{"compound": "Tl2WCl4Br2", "space_group": "C2/m", "system": "(110) surface, 11.4 Å film", "method": "r2SCAN", "work function [eV]": 4.59}